DFT results

monoclinic hafnium dioxide in P21/c, complex of a Zr-on-Hf substitution and a N-on-O substitution (Zr_Hf–N_O), charge 0, spin 1/2, on the O site with 3 Hf at a mean 2.08 Å, about C1 symmetry, nucleus: O with 3 Hf at 2.05 to 2.13 Å, 2.79 Å from the atom with the most spin by PBEsol on HSE06 geometries (remark: this charge is never the stable one; the sign means little, as η is near 1) → electric quadrupole interaction constant eQV_zz/h of O-17 -0.46 MHz